DFT results

EV93 gives a 2D sheet of TiSn₄S₉Se in Cm (2 layers) an E_vac − E_VBM of 5.8 eV. GGA-PBEsol predicts that YCuP in I4₁md has a bulk modulus B_0 of 122 GPa. SOGGA11 predicts that Ti₄FeRh in P4/mmm has an electronic density of states near the Fermi level (within about 0.4 eV) of 1.113 states/eV per atom. GGA-PBEsol predicts that Ba₅Pd₂Au in Fmmm (remark: doubtful: it relaxed to a cell whose proportions differ from the given one's by over 8%) has an electronic density of states near the Fermi level (within about 0.4 eV) of 0.728 states/eV per atom. r2SCAN+rVV10 gives the point defect Pbᵢ⁰ in PbSn₃S₄ in Pm (32-atom cell) a maximum host-atom displacement Δr_max of 1.102 Å. r²SCAN predicts that SrPd₄Si₂(001) in P4₂/mnm (9.4 Å film) (remark: doubtful) has an electronic density of states near the Fermi level (within about 0.2 eV) of 0.602 states/eV per atom. HSE06 predicts that CdCo₂F₆(112̄0) in P3̄1m (10.3 Å film) has a largest atomic spin magnetic moment of 2.730 μ_B. r²SCAN predicts that Cs2Hg2Br2ICl3 in Pm has a volume of 40 Å3/atom. r²SCAN gives RhPt₅Pd₄ in P4/mmm a volume of 15 Å3/atom. r²SCAN gives a (001) surface slab of Ba₄InO (about 9 Å thick (on the ordered crystal's own axes), with Pb for the outermost Ba) a WF of 2.2 eV. LDA gives Rh₄Pt₅ in I4/mmm a calculated bandgap of 0.0 eV. GGA-PBEsol gives LaCoAl in P2₁/c a volume of 20 Å3/atom.